- Ag4SrSb2 (space group R-3m): r2SCAN ρ_calc 7.66 g cm⁻³, formation energy ΔE_cp relative to the most competing phases 15 meV/atom, energy of cohesion 2.98 eV/atom, total density of states (TDOS) at E_F 0.12 per eV per atom
- CuAlOSe (space group P4/nmm): r2SCAN formation energy per atom -1.2 eV/atom
- oxide argyrodite Li6O5PBr: r2SCAN ρ_calc 2.73 g cm⁻³, formation energy ΔE_cp relative to the most competing phases -2 meV/atom, energy of cohesion 4.50 eV/atom
- ScHfSi2 (space group Amm2): r2SCAN magnetic moment 0.0 μB/atom
- P2Cl4 (diphosphorus tetrachloride) (space group P-1), (01-1)-oriented surface: r2SCAN+rVV10 surface energy 0.1 J/m²
- CdBa (space group Pm-3m): r2SCAN shear modulus G 14 GPa, tensile modulus 34 GPa
- KC6O3NH4 (space group P21/c): HSE06+D3 calculated bandgap energy 3.8 eV
- MgRh2Sn (space group Fm-3m): r2SCAN atomic volume 16 A^3/atom